DFT results

## MoOI3 adsorbate on Mo3Si(110), Si-terminated
rev-vdW-DF2 results
r_max(Mo–I), adsorbate-internal bonds: 3.21 Å
Mo-O bond length of the adsorbed species: 2.12 Å